First-principles data

melt-quenched amorphous InGaZnO4 (quench rate 3 K/ps), O atom (bonded to 2 In and 1 Zn; 3.35 Å from the defect) at an O vacancy (charge +2; the missing O was bonded to 1 In, 1 Ga and 2 Zn; nearest metals Zn at 2.2 Å, In at 2.5 Å, Ga at 2.7 Å, Zn at 3.0 Å and In at 3.5 Å)
functional: LAK on r2SCAN geometries
remark: such values missed their lab check; a learned potential made the glass; includes a lasting rearrangement of the glass
¹⁷O quadrupolar coupling constant C_Q: 6.04 MHz